Calculated properties

According to PBEsol on r²SCAN+rVV10 geometries, a free-standing (111) film of 6 cation layers cut from polar orthorhombic (Pca21) ZrO2 (polar axis c, with 1 × (OH⁻ added on the positive face and H⁺ added on the negative face), doped with 2 Al for Zr and 1 O vacancy per 46 Å² cell, dopants in the middle layers) (remark: not checked against measurements) has an Al solution energy referenced to α-Al2O3 and m-ZrO2 of 1.186 eV per Al.